DFT-PBEsol gives the band of the O-H stretch of hydrogen-bonded OH bonded to Si (the higher in wavenumber of 2 such; one mode per cell) at the reacting site after the step O-H* + SiMe3(OEt) → O-SiMe2(OEt)* + CH4 on SiO<sub>2</sub>(101) (α-cristobalite, 4.9 single silanols/nm²) (1.6 nm² cell) (remark: not checked against measurements; the product may have lower forms; rough, from few k-points) an infrared intensity (per cell, summed over both in-plane directions) of 460 km/mol.